Simulation summary

Calculations on an O vacancy near the SiO2/Al0.25Ga0.75N interface, polar faces of Al0.25Ga0.75N (4.4 Å into amorphous SiO2 from interface 1 (metal-polar Al0.25Ga0.75N(0001)/SiO2), site bonded to 2 Si) with hybrid DFT (HSE06) (remark: one site in one model; includes a wider rearrangement of the stack; not converged with the cell's size; this method missed its lab check; includes rebonding) yield a vertical trap level above EV of Al0.25Ga0.75N, charge state +1 → +2 of 0.26 eV, an ionic relaxation energy in charge state +2 after a vertical transition from charge state +1 of 2.21 eV and a total mass-weighted displacement, +2/+1 of 3.6 amu^½ Å.